First-principles data

crystal & symmetry & experiment & functional & result \\
\hline
Na4WSe4S & P21/c & - & r2SCAN+rVV10 & ρ_calc 3.74 g cm⁻³; energy above the lowest-energy combination of other phases 62 meV atom⁻¹; energy of cohesion 3.62 eV per atom \\
ZrSi2N4 & Cc & - & r²SCAN & ρ_calc 4.01 g cm⁻³; energy above the lowest-energy combination of other phases 129 meV atom⁻¹; energy of cohesion 6.21 eV per atom \\
Y5C & I4/m & - & r²SCAN & ρ_calc 4.36 g cm⁻³; energy above the lowest-energy combination of other phases 59 meV atom⁻¹; energy of cohesion 4.85 eV per atom; total density of states (TDOS) at EF 0.83 per eV per atom \\
ZrWS5 & P4/n & - & r2SCAN+rVV10 & ρ_calc 4.27 g cm⁻³; energy above the lowest-energy combination of other phases 381 meV atom⁻¹; energy of cohesion 5.09 eV per atom \\
FeNbO2F4 & P21 & - & r2SCAN+U+rVV10 & ρ_calc 4.03 g cm⁻³; energy above the lowest-energy combination of other phases 17 meV atom⁻¹ \\
GaTiN2 & P63/mmc & - & r²SCAN & ρ_calc 4.92 g cm⁻³; energy above the lowest-energy combination of other phases 233 meV atom⁻¹; energy of cohesion 5.34 eV per atom \\
BaAgZnO3 & P21/c & - & r²SCAN & ρ_calc 6.12 g cm⁻³; energy above the lowest-energy combination of other phases 115 meV atom⁻¹; energy of cohesion 3.99 eV per atom \\
Ca2CuIn & Cm & - & r²SCAN & ρ_calc 4.15 g cm⁻³; energy above the lowest-energy combination of other phases 53 meV atom⁻¹; energy of cohesion 2.94 eV per atom; total density of states (TDOS) at EF 0.43 per eV per atom \\
BaCuGaP2 & Pmc21 & - & r²SCAN & ρ_calc 5.41 g cm⁻³; energy above the lowest-energy combination of other phases 22 meV atom⁻¹; energy of cohesion 3.84 eV per atom; total density of states (TDOS) at EF 0.03 per eV per atom \\
La2NbO5 & C2/m & - & r²SCAN & ρ_calc 6.01 g cm⁻³; energy above the lowest-energy combination of other phases 184 meV atom⁻¹; energy of cohesion 6.85 eV per atom \\
VO2F & P21/c & - & r²SCAN & ρ_calc 3.67 g cm⁻³; energy of cohesion 5.43 eV per atom \\
MgAuAs & Pnma & - & r2SCAN+rVV10 & ρ_calc 8.64 g cm⁻³; energy above the lowest-energy combination of other phases 140 meV atom⁻¹; energy of cohesion 3.23 eV per atom; total density of states (TDOS) at EF 0.02 per eV per atom \\
IrBe3 & Pmmn & - & PBEsol & ρ_calc 9.67 g cm⁻³; energy above the lowest-energy combination of other phases 21 meV atom⁻¹; total density of states (TDOS) at EF 0.26 per eV per atom \\
FeNi & Fd-3m & FeNi (tetrataenite, P4/mmm): density = 8.275 g/cm³ (calculated from cell) & PBEsol & ρ_calc 8.80 g cm⁻³; energy above the lowest-energy combination of other phases 90 meV atom⁻¹; total density of states (TDOS) at EF 1.18 per eV per atom \\
ZrRu2O5 & P21/c & - & r²SCAN & ρ_calc 7.07 g cm⁻³; energy above the lowest-energy combination of other phases 118 meV atom⁻¹; energy of cohesion 6.02 eV per atom; total density of states (TDOS) at EF 0.21 per eV per atom \\
ThTe2 & Immm & - & r2SCAN+rVV10 & ρ_calc 8.39 g cm⁻³; energy above the lowest-energy combination of other phases 10 meV atom⁻¹; energy of cohesion 5.16 eV per atom; total density of states (TDOS) at EF 0.22 per eV per atom \\
IrMo3Te5 & P-1 & - & r2SCAN+rVV10 & ρ_calc 7.53 g cm⁻³; energy above the lowest-energy combination of other phases 32 meV atom⁻¹; energy of cohesion 4.52 eV per atom; total density of states (TDOS) at EF 0.26 per eV per atom \\
FeAl & P4/mmm & FeAl (Pm-3m): density = 5.56 g/cm³ & r²SCAN & ρ_calc 5.38 g cm⁻³; energy of cohesion 4.38 eV per atom; total density of states (TDOS) at EF 0.23 per eV per atom \\
CuHgO2 & Imma & - & r2SCAN+rVV10 & ρ_calc 8.63 g cm⁻³; energy of cohesion 3.23 eV per atom \\
Zn7FeScO10 & Pm & - & r2SCAN+U & ρ_calc 5.35 g cm⁻³; energy above the lowest-energy combination of other phases 14 meV atom⁻¹ \\
Cu2ScTiS4 & P3m1 & - & r²SCAN & ρ_calc 4.13 g cm⁻³; energy of cohesion 4.81 eV per atom; total density of states (TDOS) at EF 0.048 per eV per atom \\
Co2AlSi2 & P-3m1 & - & r²SCAN & ρ_calc 5.55 g cm⁻³; energy above the lowest-energy combination of other phases 31 meV atom⁻¹; energy of cohesion 4.93 eV per atom; total density of states (TDOS) at EF 0.28 per eV per atom \\
MgFe2ScN3 & Cm & - & r²SCAN & ρ_calc 4.71 g cm⁻³; energy of cohesion 4.93 eV per atom \\
Ti2Ge & P-62m & - & r²SCAN & ρ_calc 5.74 g cm⁻³; energy of cohesion 5.09 eV per atom; total density of states (TDOS) at EF 0.545 per eV per atom \\